Calculated properties

formula, symmetry, system, method, remark, energy of formation [eV per atom], experiment
V3Mo2Cr4, "P-3m1, trigonal", -, PET-OMat-S (machine-learned potential), -, -0.06, -
Ni7Pb, "P-6m2, hexagonal", -, GAM, doubtful, 0.13, -
ordered Mg1.5Zn0.5Au, "Cmmm, orthorhombic", -, DFT-r2SCAN, -, -0.46, -
beta-uranium sesquinitride, -, -, DFT-PBEsol, -, -1.41, U2N3 (Ia-3): formation enthalpy = -1.47 eV/atom (298 K)
Ta4W2Mo3, "P-3m1, trigonal", -, SOGGA, -, -0.14, -
Au4Ni2Li3, "C2/m, monoclinic", -, DFT-HSE06, -, -0.20, -
Sc2InGa2N5, "P-1, triclinic", -, SevenNet-l3i5+D3(BJ) (machine-learned potential), -, -0.86, -
C4H6, "C2/m, monoclinic", -, r2SCAN+D3(BJ), -, 0.02, -
ordered Zn0.25Hg0.75S, "R3m, rhombohedral", -, DFT-HSE06, -, -0.37, -
In2Al5Sb6As, R3m, -, DFT-r2SCAN, -, -0.25, -
FeIn4, Im-3m, -, DFT-HSE06, -, 0.32, -
ScTaZr6, "P-6m2, hexagonal", -, DFT (LDA), doubtful: it includes the strain energy of another functional's geometry, 0.09, -
Ba2TlNbO6, "Fm-3m, cubic", -, DFT-HSE06, -, -2.46, -
In7Ge5, "Pmm2, orthorhombic", -, DFT-r2SCAN, -, 0.23, -
Mg3Zr2TaZn3Sn3, P-1, P-1 order with 56% unlike pairs, PET-OMAD-S (machine-learned potential), -, -0.21, -
C2CuN2Se2, C2/m, -, HSE06+D3(BJ), -, 0.50, -